clean TiN(100), bis(ethylcyclopentadienyl)ruthenium adsorbed on a full inhibitor layer of diethyl disulfide (bound by Et2S2 → 2 C2H5S*; 2.8 per nm²), 1.78 nm² periodic slab, gas held at 10 Pa | transition-state theory on optB88-vdW//r2SCAN+rVV10 (remark: not checked against measurements; its electronic state is in doubt; with estimated vibrations) | log₁₀ of the equilibrium fractional surface coverage of the undissociated molecule at 250 °C, reactions excluded -7.2
amorphous HfO2 with 6.7 OH per nm², tetrakis(dimethylamido)hafnium adsorbed on a full inhibitor layer of imidazole (bound by imidazole + OH* → C3H3N2* + H2O; 3.3 per nm²), 1.19 nm² cell, gas at 10 Pa | transition-state theory on rev-vdW-DF2//r2SCAN+rVV10 (remark: not checked against measurements; one patch of a glass that a learned potential made; with estimated vibrations) | log₁₀ of the equilibrium fractional surface coverage of the undissociated molecule at 250 °C, reactions excluded -6.6